Simulation summary

A defect pair of a H interstitial and Mg on the Si site (H_i–Mg_Si) in β-N4Si3 (total magnetization (μB): 1 for q = 0, 0 for q = -1, metastable minimum for q = 0) was studied in r²SCAN (remark: depends on the cell's size), where its mass-weighted displacement ΔQ between the charge states (0/-1) equals 0.30 amu^½ Å and its largest displacement of an atom between the charge states (0/-1) equals 0.03 Å. A defect pair of a F interstitial and Li on the Ga site (F_i–Li_Ga) in wurtzite GaN (net magnetization 0 μB (q = +1), 1 μB (q = 0)) was studied in HSE06 (remark: the same atoms are lower as another defect; the spin is unsure; may be a broken-symmetry spin state), where its mass-weighted displacement ΔQ between the charge states (+1/0) equals 2.75 amu^½ Å and its largest displacement of an atom between the charge states (+1/0) equals 0.42 Å.